First-principles data

Task: estimate the r2SCAN+rVV10 result for an isolated slab with 2 metal-atom layers built from bulk P42/nmc ZrO₂ in the (101) orientation (indexing cell: 3.6 × 3.6 × 5.2 Å, adsorbates: none) (remark: not checked against measurements).
Answer: surface stress σ_s parallel to the 7.19 Å side of the cell (+ tensile, − compressive) 5.52 N/m, transverse surface stress (90° to the 7.19 Å cell axis, tensile > 0) 4.78 N/m and absolute in-plane shear surface stress parallel to the 7.19 Å cell edge 0.01 N/m